At the r2SCAN+rVV10, from the Fermi surface level, rhombohedral In$_2$Rh$_3$S$_2$ (R-3m) shows a mean plasma frequency of 3.10 eV.
According to r2SCAN, Reuss's bound at 300 K, BaLaAlO4 (P212121) has a Reuss bulk modulus K$_R$ at 300 K (r2SCAN) of 106.7 GPa.
At the r²SCAN level, a (100) slab of monoclinic FeMnB (C2/m) shows a surface energy γ of 2.31 J/m^2.
At the r²SCAN level, Pd21Ge8 (I41/a) shows a crystal density of 10.76 g cm⁻³, an energy relative to the most stable decomposition products of -3 meV atom⁻¹, a cohesive energy of 4.51 eV atom⁻¹ and a N(E$_F$) of 0.28 per eV per atom. In the lab, it shows a density of 10.92 g/cm³ (Pt8Al21 type).
At the r2SCAN+rVV10 level, a (110) slab of tetragonal BeZnO$_2$ (I-42d) shows a surface energy γ of 1.54 J/m^2.
According to r2SCAN+rVV10, for the best-conducting or the mean polarisation, tetragonal GaZn$_2$Nb (P4/mmm) (remark: above a zero of ε1 at 1.18 eV that is too damped to count) has an energy of the first plasmon for the polarisation of highest conductivity or averaged over polarisations of 15.80 eV.
At the r2SCAN+rVV10 level, hexagonal Al$_4$SiC$_4$ shows a lattice thermal conductivity along the a axis at 300 K from the Boltzmann transport equation with r2SCAN of 33.59 W/mK, a lattice thermal conductivity along the b axis at 300 K (BTE, r2SCAN) of 33.59 W/mK, a κ$_L$,c(300 K) from DFT (r2SCAN) + phonon BTE of 20.79 W/mK, a mean free path above which phonons carry half of the heat at 300 K (Boltzmann transport, r²SCAN) of 48.7 nm, an average lattice thermal conductivity κ$_L$ at 300 K without isotope scattering (Boltzmann transport equation, r2SCAN) of 29.57 W/mK and a four-phonon contribution to the total scattering rate of heat-carrying phonons at 300 K (BTE, r2SCAN) of 3.3 %.
At the isotropic Eliashberg theory in r2SCAN level, La2NiZn (P21/m) shows a T$_c$ (isotropic Migdal–Eliashberg) of 1.6 K.
At the r2SCANh, of the electrons alone, at long wavelengths level, rhombohedral Sc$_4$Sr$_3$O$_9$ (R3) shows a birefringence of 0.041 and an optical refractive index of 1.955.
At the r²SCAN level, monoclinic AlRh$_2$Ca$_2$ (C2/c) shows a ΔH$_f$ of -0.67 eV atom⁻¹.
According to r²SCAN, Al2CTe (I-42d) has a ΔH$_f$ of -0.26 eV atom⁻¹.
At the r2SCAN+rVV10 level, trigonal In$_2$Mg$_2$SeS$_4$ (P-3m1) shows a bulk modulus B$_0$ of 43 GPa.
According to TASK, MgBeSi2P4 (I-4) has a calculated smallest vertical gap minus fundamental gap at the TASK level of 0.00 eV.
At the r²SCAN level, cubic Ga$_4$As$_3$N (P-43m) (remark: only rough, in a semimetal) shows an E$_p$,mid/E$_p$,max of the three principal plasma energies of 1.
According to r²SCAN, monoclinic Ga$_4$SrO$_7$ (C2/c) has a ΔH$_f$ of -2.30 eV atom⁻¹.
According to r2SCAN+rVV10, a (221) slab of monoclinic BeGeAsP (Cc) has a surface energy γ of 1.23 J/m^2.
At the r²SCAN level, cubic MgTb$_2$S$_4$ (Fd-3m) shows a crystal density of 4.48 g cm⁻³ and an energy relative to the most stable decomposition products of 20 meV atom⁻¹. When MgTb2S4 (MnY2S4 type) is measured, the density is 5.15 g/cm³ (X-ray).
According to rev-vdW-DF2, triclinic TaTe$_4$I (P-1) has a volume per atom of 32.2 Å³ per atom.
According to r²SCAN, orthorhombic GaRhY (Pnma) has a bulk modulus B$_0$ of 118 GPa.
At the r²SCAN level, tetragonal BeMgS$_2$ (I-42d) shows a lattice thermal conductivity along the a axis at 300 K from the Boltzmann transport equation with r2SCAN of 25.52 W/mK, a lattice thermal conductivity along the b axis at 300 K (BTE, r2SCAN) of 25.52 W/mK, a κ$_L$,c(300 K) from DFT (r2SCAN) + phonon BTE of 21.45 W/mK, a mean free path above which phonons carry half of the heat at 300 K (Boltzmann transport, r²SCAN) of 93.6 nm, an average lattice thermal conductivity κ$_L$ at 300 K without isotope scattering (Boltzmann transport equation, r2SCAN) of 25.02 W/mK and a four-phonon contribution to the total scattering rate of heat-carrying phonons at 300 K (BTE, r2SCAN) of 5.5 %.
At the r²SCAN level, monoclinic CuMgO2 (C2/m, monoclinic) shows a bulk modulus B$_0$ of 154 GPa.
According to r²SCAN, a (20-21) slab of hexagonal Ir$_3$Re (P6$_3$/mmc) has a vacuum work function of 5.36 eV.
At the Meep, on r2SCAN level, trigonal Ga$_4$HfC$_4$ (P-3m1) shows a wire-grid PER at 365 nm of 15.3 dB and an optical transmission through the wire-grid polarizer (WGP) at 365 nm of 75 %.
At the r²SCAN level, tetragonal GaMn$_3$Cr$_2$ (P4/mmm) shows a CIELAB a* − b* of 4.3.
According to r²SCAN, a (10-11) slab of rhombohedral Al$_3$AuHf$_2$ (R-3m) has a surface energy γ of 1.77 J/m^2.
At the PBE0 level, orthorhombic Cd$_2$K$_2$Ge$_2$O$_7$ (C222$_1$) shows a calculated bandgap energy of 4.61 eV.
According to r²SCAN, orthorhombic Zn$_5$MoZr$_6$ (Cmmm) has a ΔH$_f$ of -0.28 eV atom⁻¹.
At the r²SCAN level, zavaritskite (bismuthyl fluoride) shows a bulk modulus B$_0$ of 101 GPa.
At the derived from AMSET without the carriers' screening of phonons (r2SCAN's bands fitted to HSE06's, with spin-orbit coupling), and from the phonons' Boltzmann equation (r2SCAN) level, cubic Ge$_3$P$_4$ (P-43m) shows a ZT_max (n-type, T = 600 K, κ$_{ph}$ scaled from 300 K) of 0.216.
According to Boltzmann equation in the hybrid HSE06, trigonal CrCdIO$_6$ (P312) has a wave-like tunneling fraction of κ$_L$ at 300 K from the Boltzmann transport equation with HSE06 of 1.70 % and a mean relative phonon linewidth at 300 K (HSE06) of 0.8 %.
At the HSE06+D3 level, orthorhombic SnAg$_2$TeSe$_2$ (Cmc2$_1$) shows a volume per atom of 28.3 Å³ per atom.
At the r2SCAN+rVV10 level, CuHg2GaS4 (I-42m) shows a crystal density of 6.33 g cm⁻³, an energy relative to the most stable decomposition products of 37 meV atom⁻¹ and a cohesive energy of 3.06 eV atom⁻¹.